CdMn3Se4 (cadmium manganese selenide) (No. 156) by PBE => cell volume per atom 26.9 Å³/atom